## Ba$_{2}$SrRuO$_{6}$ (barium strontium ruthenium oxide) (No. 225)
r2SCAN results
DOS(E$_{F}$): 0.64 per eV per atom

## Eu$_{2}$O$_{2}$Te (No. 139)
r2SCAN results
DOS(E$_{F}$): 1.03 per eV per atom

## ScNi12B6 (R-3m)
r2SCAN results
DOS(E$_{F}$): 0.48 per eV per atom

## Cs3Pa2Se5F2 (I4/mmm)
r2SCAN+rVV10 results
DOS(E$_{F}$): 0.93 per eV per atom

## PdCu5Zn6 (Cmmm)
r2SCAN results
DOS(E$_{F}$): 0.26 per eV per atom

## Co5PdTe12 (C2/m)
r2SCAN+rVV10 results
DOS(E$_{F}$): 0.42 per eV per atom

## Ta3Zn (P4/mmm)
r2SCAN results
DOS(E$_{F}$): 0.78 per eV per atom

## YPuBr$_{5}$ (yttrium plutonium bromide) (No. 11)
r2SCAN+rVV10 results
DOS(E$_{F}$): 0.13 per eV per atom

## NbPd$_{4}$In intermetallic (No. 12)
r2SCAN results
DOS(E$_{F}$): 0.49 per eV per atom

## CaBe$_{13}$ intermetallic (No. 226)
r2SCAN results
DOS(E$_{F}$): 0.10 per eV per atom

## Sc$_{4}$Rh$_{7}$Ge$_{6}$ (scandium rhodium germanide) (No. 229)
r2SCAN results
DOS(E$_{F}$): 0.44 per eV per atom

## TiNbAl$_{2}$ intermetallic (No. 119)
r2SCAN results
DOS(E$_{F}$): 0.66 per eV per atom